Calculated properties

Hf2Co7 [Fmmm] / r2SCAN meta-GGA / average partial charge on hafnium by Bader partitioning 1.59 e / average partial charge on cobalt by Bader partitioning -0.45 e